compound & system & functional & remark & result \\
\hline
Si(100)-(2×1) with one OH and one H coadsorbed on each dimer in a non-alternating arrangement along the row & surface Si atom (bonded to O and 2 Si, and to O of the adsorbate; 1.4 Å below the adsorbate-free surface's top heavy atom) beside reacted benzaldehyde (inserted into a surface Si-Si bond), coverage 0.85 per nm² & r2SCAN ΔSCF on r2SCAN+rVV10 geometries & its lab check passed, but had no case like this; other products may be lower & Si 2p3/2 XPS binding energy referred to the vacuum level of the surface before adsorption and calibrated to a single measured peak 105.23 eV; ΔEB(Si 2p3/2) relative to the substrate line 1.66 eV; initial-state contribution to the Si 2p3/2 core-level shift relative to the substrate peak 0.90 eV; final-state term of ΔEB(Si 2p3/2) relative to the substrate peak 0.76 eV \\
bare (010) surface of NiSi (space group Pnma, b < a and b < c) & surface Si atom (bonded to 4 Ni and Si, and to F of the adsorbate; 0.2 Å above the adsorbate-free surface's top heavy atom) beside reacted SiF2 (split into FSi (on Ni and Si) and F (on Si)), coverage 0.89 per nm² & PBEsol ΔSCF on r2SCAN+rVV10 geometries & its lab check passed, but had no case like this; the thin slab distorts; the surface is metastable, as it has a lower form; other products may be lower & Si 2p3/2 BE (vs. EF, one-point calibration to experiment) 100.28 eV; ΔEB(Si 2p3/2) relative to the substrate line 0.51 eV \\
clean Si-Co-Si trilayer-terminated CoSi2(111) & surface Si atom (bonded to 3 Co and 3 Si, and to F of the adsorbate; 0.1 Å below the adsorbate-free surface's top heavy atom; one of 2 alike) beside reacted SF4 (split into FS (on Co and Si) and 3 × F (on Si)), coverage 0.91 per nm² & RPBE ΔSCF on r2SCAN+rVV10 geometries & its lab check passed, but had no case like this; other products may be lower & Si 2p3/2 BE (vs. EF, one-point calibration to experiment) 99.99 eV; ΔEB(Si 2p3/2) relative to the substrate line 0.49 eV \\
amorphous SiO2 with 4.1 Si-CH3 groups/nm² & surface Si atom (bonded to 2 O and C, and to O of the adsorbate; 1.8 Å below the adsorbate-free surface's top heavy atom) beside reacted acetic acid (turned into C3H7O2 (with CH3 from the slab, on Si)), coverage 0.69 per nm² & r2SCAN ΔSCF on r2SCAN+rVV10 geometries & its lab check passed, but had no case like this; one small patch, and a learned potential made the glass; other products may be lower & Si 2p3/2 XPS binding energy referred to the vacuum level of the surface before adsorption and calibrated to a single measured peak 107.07 eV; ΔEB(Si 2p3/2) relative to the substrate line -1.02 eV; initial-state contribution to the Si 2p3/2 core-level shift relative to the substrate peak -0.90 eV; final-state term of ΔEB(Si 2p3/2) relative to the substrate peak -0.12 eV \\
bare cubic TaN(100), distorted & Si atom (in C3H9Si; bonded to 3 C, and to N of the surface) of reacted SiHMe3 (split into C3H9Si (on N) and H (on Ta)), coverage 0.65 per nm² & r2SCAN ΔSCF on r2SCAN+rVV10 geometries & its lab check passed, but had no case like this; the thin slab distorts; the surface is metastable, as it has a lower form; the slab is probably too thin, so it may be 0.4 eV off; other products may be lower & Si 2p3/2 BE (vs. EF, one-point calibration to experiment) 101.38 eV \\
dimerized (100) face of Si0.5Ge0.5, each dimer carrying OH on its silicon atom and H on its germanium atom, with the OH groups zigzagging from side to side along the row & surface Si atom (bonded to O and 2 Ge, and to O of the adsorbate; 0.9 Å below the adsorbate-free surface's top heavy atom) beside reacted O2 (inserted into a surface Si-Si bond), coverage 0.82 per nm² & r2SCAN ΔSCF on r2SCAN+rVV10 geometries & one random arrangement of the alloy; other products may be lower & Si 2p3/2 XPS binding energy referred to the vacuum level of the surface before adsorption and calibrated to a single measured peak 105.22 eV; ΔEB(Si 2p3/2) relative to the substrate line 1.58 eV; initial-state contribution to the Si 2p3/2 core-level shift relative to the substrate peak 0.90 eV; final-state term of ΔEB(Si 2p3/2) relative to the substrate peak 0.68 eV \\
amorphous Si3N4 bearing 4.3 NH2 groups and 4.3 NH groups per square nanometer & surface Si atom (bonded to 3 N, and to O of the adsorbate; 2.4 Å below the adsorbate-free surface's top heavy atom) beside reacted CO2 (turned into CH2NO2 (with NH2 from the slab, on Si)), coverage 0.86 per nm² & HSE06 ΔSCF on r2SCAN+rVV10 geometries & its lab check passed, but had no case like this; one small patch, and a learned potential made the glass; the surface is metastable, as it has a lower form; other products may be lower & Si 2p3/2 XPS binding energy referred to the vacuum level of the surface before adsorption and calibrated to a single measured peak 105.63 eV; ΔEB(Si 2p3/2) relative to the substrate line 0.36 eV \\